| formula | symmetry | case | method | remark | result |
|---|---|---|---|---|---|
| ZnCd2Te3 | P3m1, trigonal | - | r2SCAN | without LO-TO splitting | ω_max(Γ) 188 cm^-1 |
| CsBeSb | P-6m2 | - | AM05 | - | volume 32 Å^3/atom |
| ordered MgS0.5Se0.5 | P-4m2, tetragonal | - | PBEsol | - | calculated minimum direct band gap 2.707 eV |
| ordered Mg0.25Cd0.75Te | P3m1, trigonal | - | SCAN | - | calculated bandgap 1.3 eV |
| ordered Ga0.5Al0.5N | P3m1, trigonal | at 9 GPa | HSE06@PBE | - | calculated minimum direct band gap 4.588 eV |
| SrMgAl3 | I-4m2, tetragonal | - | BEEF-vdW | - | N(E) within ~0.2 eV of EF 0.271 states/eV per atom |
| TiSiO4 | I-4 | -1.5% biaxial strain in the (001) plane | rigid-ion Morse (force field) | - | volume 20 Å^3/atom |
| Cd4MgZnSe5Te | Cm | - | PET-OMat-S (machine-learned potential) | without LO-TO splitting | ω_max(Γ) 279 cm^-1 |